Computed values

When BaScPdCd in R3m is calculated with MACE-MPA-0 (machine-learned potential) (remark: without LO-TO splitting), the highest optical phonon frequency at Γ is 149 1/cm.
When ordered Sn0.125Ge0.75Si0.125 in R3m is calculated with LDA, the volume is 24 Å3/atom.
When V8Au in I4/mmm (+1% biaxial strain in the (001) plane) is calculated with PBEsol, the volume is 13 Å3/atom.
We ran r2SCAN+D3(BJ) on Sc4Se3SCl4 in Fmm2 (ε_biax = -1% in the (001) plane) and found that its computed band gap Eg is 1.7 eV.
When BaHBr2 in P2/m is calculated with PBEsol (remark: doubtful), the orientationally averaged effective hole mass (harmonic average) is 0.878 m_0.
We ran TASK on SrLi2SiTe4 in I222 and found that its effective mass of electrons is 0.35 m_0.
We ran HSE06 on Ti3TaNb2W3Al3 in Cmm2 and found that its formation energy from the elements is -0.3 eV atom⁻¹.
We ran CHGNet 0.3.0+D3(BJ) (machine-learned potential) on AlSiCN in P3m1 (-2.4% biaxial strain in the (0001) plane) and found that its volume is 10 Å3/atom.
When Ta2CuCS2 in P3m1 is calculated with HSE12s, the volume is 15 Å3/atom.
When potassium dichloroiodate(I) in P63/mmc is calculated with r2SCAN, the formation energy from the elements is -1.3 eV atom⁻¹.
We ran PBEsol on NaAlSi in P4/nmm and found that its bulk elastic modulus is 42 GPa.
We ran HSE06 on Lu2AlSn3O6 in C2/m (on the lattice of Lu2ScSn3O6) and found that its computed band gap Eg is 0.0 eV.
When MgZr3O in Pm-3m is calculated with HSE12, the volume is 18 Å3/atom.
Experimentally, MnAlF5 (phase not stated) has an ordered moment of 4.05 μB (for Mn, 1.2 K). When MnAlF5 in Immm is calculated with WC, the highest spin moment of any atom is 4.429 μ_B.
When MnCoSi4 in P4/mmm is calculated with PBEsol, the D(E) averaged from about 0.2 eV below to about 0.2 eV above EF is 0.592 states/eV per atom, the shear modulus (VRH average) is 103.5 GPa, the VRH-averaged elastic modulus E is 262.0 GPa, the C11 is 263.9 GPa, the C12 is 140.0 GPa and the C13 is 116.3 GPa.
We ran r2SCAN on AlGaTe3 in Cc (ε_biax = -2% in the (100) plane) and found that its volume is 31 Å3/atom.